{"formula": "hexagonal Fe7B3", "sg": "#186", "xc": "DFT (PBE)", "net magnetic moment μ [μB per atom]": 1.29}
{"formula": "LiBC", "sg": "P63/mmc", "xc": "r2SCAN meta-GGA", "net magnetic moment μ [μB per atom]": 0.00}
{"formula": "NaAlS2", "sg": "R-3m", "xc": "HSEsol", "net magnetic moment μ [μB per atom]": 0.00}
{"formula": "hexagonal Ti2Mn3Fe", "sg": "#194", "xc": "r2SCAN meta-GGA", "net magnetic moment μ [μB per atom]": 0.00}
{"formula": "monoclinic KLaZr2S6", "sg": "#12", "xc": "r2SCAN meta-GGA", "net magnetic moment μ [μB per atom]": 0.00}
{"formula": "VSbO3", "sg": "Pnma", "xc": "r²SCAN+U", "net magnetic moment μ [μB per atom]": 0.40}
{"formula": "trigonal LaBe3As3", "sg": "#162", "xc": "r2SCAN meta-GGA", "net magnetic moment μ [μB per atom]": 0.00}
{"formula": "hexagonal YCdPb", "sg": "#186", "xc": "r2SCAN meta-GGA", "net magnetic moment μ [μB per atom]": 0.00}